Computed values

Compound & System & Method & Remark & Vacuum level on the side the polarization points toward minus that on the opposite side [eV] \\
\hline
polar o-phase (Pca21) Hf$_{0.5}$Zr$_{0.5}$O$_2$ (011) film with 8 layers of metal ions and vacuum on both sides & polar axis c, Hf and Zr in alternate planes, at -3% biaxial strain, with 1 × (OH⁻ added on the positive face and H⁺ added on the negative face) per 35 Å² cell & PBEsol on r2SCAN+rVV10 geometries & not checked against measurements; sensitive to the arrangement of H & 0.75 \\